According to r²SCAN, Ba3Ag2Zn9 (#71) has a hyperbolic bandwidth of 0.00 eV and a ⟨ε_2^inter⟩ (800–2500 nm) of 35.

At the r²SCAN level, BaCa5Mg6 (#65) shows a hyperbolic bandwidth of 0.00 eV and a ⟨ε_2^inter⟩ (800–2500 nm) of 17.

According to r²SCAN, Hf2MoB6 (#191) has a hyperbolic bandwidth of 0.00 eV and a ⟨ε_2^inter⟩ (800–2500 nm) of 28.

At the r²SCAN level, PtAuIn4 (#123) shows a hyperbolic bandwidth of 0.00 eV and a ⟨ε_2^inter⟩ (800–2500 nm) of 21.

At the r²SCAN level, Zr2Ni2Cu (P4/mbm) shows a hyperbolic bandwidth of 0.00 eV and a ⟨ε_2^inter⟩ (800–2500 nm) of 38.

At the r²SCAN level, TiRhGa (#194) shows a hyperbolic bandwidth of 0.00 eV and a ⟨ε_2^inter⟩ (800–2500 nm) of 52.

According to r²SCAN, SrMgCu10 (#47) has a hyperbolic bandwidth of 0.00 eV and a ⟨ε_2^inter⟩ (800–2500 nm) of 40.

According to r²SCAN, YbPd2SiP (#107) has a hyperbolic bandwidth of 0.00 eV and a ⟨ε_2^inter⟩ (800–2500 nm) of 29.

According to r²SCAN, Sr2NiIrIn4 (#38) has a hyperbolic bandwidth of 0.00 eV and a ⟨ε_2^inter⟩ (800–2500 nm) of 33.

At the r²SCAN level, Y2Zn6Al (#12) shows a hyperbolic bandwidth of 0.00 eV and a ⟨ε_2^inter⟩ (800–2500 nm) of 44.

At the r²SCAN level, CaPtZn (Pnma) shows a hyperbolic bandwidth of 0.00 eV and a ⟨ε_2^inter⟩ (800–2500 nm) of 27.

At the r²SCAN level, Ca2Ag6Ga3 (P-62m) shows a hyperbolic bandwidth of 0.00 eV and a ⟨ε_2^inter⟩ (800–2500 nm) of 39.

At the r²SCAN level, Zr3Ag5 (#123) shows a hyperbolic bandwidth of 0.00 eV and a ⟨ε_2^inter⟩ (800–2500 nm) of 55.

According to r²SCAN, BiHfSnO6 (#102) has a hyperbolic bandwidth of 0.90 eV and a ⟨ε_2^inter⟩ (800–2500 nm) of 0.07.

According to r²SCAN, Sr2Pt2In (Immm) has a hyperbolic bandwidth of 0.00 eV and a ⟨ε_2^inter⟩ (800–2500 nm) of 26.

According to r²SCAN, Mg5Ag4 (#193) has a hyperbolic bandwidth of 0.00 eV and a ⟨ε_2^inter⟩ (800–2500 nm) of 57.